LAK on r2SCAN geometries predicts that a Zn atom (bonded to 5 O; to 4 O without the defect; 2.49 Å from the defect) at interstitial H (charge -1; as a hydroxyl; nearest metals Ga at 2.4 Å, Zn at 2.5 Å, Ga at 2.6 Å, Zn at 2.6 Å and Zn at 3.0 Å) in a-InGaZnO4 at a low density of 5.24 g/cm³ (remark: such values missed their lab check; a learned potential made the glass; metals trap two of the electrons, and in HSE06 such forms are almost never as stable as charge +1; includes a lasting rearrangement of the glass) has a quadrupole coupling C_Q of ⁶⁷Zn of 23.7 MHz.